{"compound": "dissociation of CH2SH⁺ into CH2 and SH⁺ in the gas phase", "system": "parent molecule: sulfanylmethyl radical", "method": "ωB97M-V//ωB97X-D3(BJ)", "remark": "not checked against measurements", "dissociation energy at 0 K [eV]": 6.74}
{"compound": "gas-phase dissociation Mg(tBu)Cl⁻ → Mg(tBu) + Cl⁻", "method": "ωB97M-V//ωB97X-D3(BJ)", "remark": "not checked against measurements", "dissociation energy at 0 K [eV]": 1.85}
{"compound": "bond cleavage in gaseous ClF2⁻ yielding ClF⁻ and a neutral F atom", "method": "ωB97M-V//ωB97X-D3(BJ)", "remark": "not checked against measurements", "dissociation energy at 0 K [eV]": 3.02}
{"compound": "Cl loss from AlCl(NH2)2⁺ to give Al(NH2)2⁺ in the gas phase", "method": "ωB97M-V//ωB97X-D3(BJ)", "remark": "not checked against measurements", "dissociation energy at 0 K [eV]": 2.38}
{"compound": "gas-phase dissociation Ge(OMe)4⁺ → Ge(OMe)3 + OCH3⁺ (rearranged)", "method": "ωB97M-V//ωB97X-D3(BJ)", "remark": "not checked against measurements", "dissociation energy at 0 K [eV]": 1.48}
{"compound": "Br loss from MoBr(CO)⁺ to give Mo(CO)⁺ in the gas phase", "method": "ωB97M-V//ωB97X-D3(BJ)", "remark": "not checked against measurements", "dissociation energy at 0 K [eV]": 2.47}
{"compound": "the gas-phase dissociation Ru(C2H4)(CO)2⁺ → Ru(CO)2 + C2H4⁺", "method": "ωB97M-V//ωB97X-D3(BJ)", "remark": "not checked against measurements; unsure, as CCSD(T) disagrees", "dissociation energy at 0 K [eV]": 4.78}
{"compound": "the gas-phase dissociation SnCl3(NSi2H6)⁺ → SnCl2(NSi2H6) + Cl⁺", "method": "ωB97M-V//ωB97X-D3(BJ)", "remark": "not checked against measurements; the ion is at best metastable", "dissociation energy at 0 K [eV]": 7.28}
{"compound": "gas-phase fragmentation of ZrOBr⁺ to Br⁺ and neutral ZrO", "method": "ωB97M-V//ωB97X-D3(BJ)", "remark": "not checked against measurements; a ground state's spin is unsure; spin-contaminated", "dissociation energy at 0 K [eV]": 8.69}
{"compound": "bond cleavage in gaseous PtOF2⁻ yielding PtF2⁻ and a neutral O atom", "method": "ωB97M-V//ωB97X-D3(BJ)", "remark": "not checked against measurements", "dissociation energy at 0 K [eV]": 2.97}
{"compound": "the gas-phase dissociation GaMe2(Me-amd)⁺ → GaMe(Me-amd)⁺ + CH3", "system": "Me-amd: N,N'-dimethylacetamidinato", "method": "ωB97M-V//ωB97X-D3(BJ)", "remark": "not checked against measurements", "dissociation energy at 0 K [eV]": 1.05}
{"compound": "gas-phase dissociation SH(OiPr)⁻ → S(OiPr)⁻ + H", "method": "ωB97M-V//ωB97X-D3(BJ)", "remark": "not checked against measurements", "dissociation energy at 0 K [eV]": 1.83}
{"compound": "the gas-phase dissociation AlCl(NMe2)⁻ → AlCl + NMe2⁻", "method": "ωB97M-V//ωB97X-D3(BJ)", "remark": "not checked against measurements", "dissociation energy at 0 K [eV]": 3.08}
{"compound": "gas-phase dissociation Mo(CO)5(CNMe)⁺ → Mo(CO)5⁺ + CNMe", "system": "CNMe: methyl isocyanide", "method": "ωB97M-V//ωB97X-D3(BJ)", "remark": "not checked against measurements; far from the other functionals", "dissociation energy at 0 K [eV]": 2.46}
{"compound": "S atom loss from the rearranged gas-phase MoOS2⁺ ion to give MoOS⁺", "method": "ωB97M-V//ωB97X-D3(BJ)", "remark": "not checked against measurements; unsure, as CCSD(T) disagrees; spin-contaminated", "dissociation energy at 0 K [eV]": 4.19}
{"compound": "gas-phase fragmentation of PO2Br⁺ to O⁺ and neutral POBr", "method": "ωB97M-V//ωB97X-D3(BJ)", "remark": "not checked against measurements", "dissociation energy at 0 K [eV]": 6.84}
{"compound": "bond cleavage in gaseous PtI2⁻ yielding PtI⁻ and a neutral I atom", "method": "ωB97M-V//ωB97X-D3(BJ)", "remark": "not checked against measurements", "dissociation energy at 0 K [eV]": 3.85}
{"compound": "gas-phase fragmentation of POCl⁺ to O⁺ and neutral PCl", "method": "ωB97M-V//ωB97X-D3(BJ)", "remark": "not checked against measurements; unsure, as CCSD(T) disagrees", "dissociation energy at 0 K [eV]": 9.37}
{"compound": "gas-phase dissociation TiCp(OH)3⁻ → TiCp(OH)2⁻ + OH", "method": "ωB97M-V//ωB97X-D3(BJ)", "remark": "not checked against measurements; a ground state's spin is unsure", "dissociation energy at 0 K [eV]": 4.55}
{"compound": "the gas-phase dissociation SiF(NH2)⁺ → SiF + NH2⁺", "method": "ωB97M-V//ωB97X-D3(BJ)", "remark": "not checked against measurements", "dissociation energy at 0 K [eV]": 6.43}
{"compound": "breakup of the free RhI⁺ molecular ion into atomic rhodium and I⁺", "method": "ωB97M-V//ωB97X-D3(BJ)", "remark": "not checked against measurements; includes a large, rough spin-orbit shift; a ground state's spin is unsure; an atom's spin-orbit lowering may be too small", "dissociation energy at 0 K [eV]": 4.78}
{"compound": "gas-phase dissociation CuCp(CNMe)⁺ → Cu(CNMe)⁺ + Cp", "system": "CNMe: methyl isocyanide", "method": "ωB97M-V//ωB97X-D3(BJ)", "remark": "not checked against measurements", "dissociation energy at 0 K [eV]": 2.15}
{"compound": "gas-phase dissociation PhPO3H2⁺ → C6H6O3P (SMILES [O]P(=O)(O)c1ccccc1) + H⁺", "system": "parent molecule: phenylphosphonic acid", "method": "ωB97M-V//ωB97X-D3(BJ)", "remark": "not checked against measurements", "dissociation energy at 0 K [eV]": 9.10}
{"compound": "gas-phase dissociation SnMe3(NHMe)⁻ → SnMe3 + NHMe⁻", "method": "ωB97M-V//ωB97X-D3(BJ)", "remark": "not checked against measurements; the ion is at best metastable", "dissociation energy at 0 K [eV]": 1.99}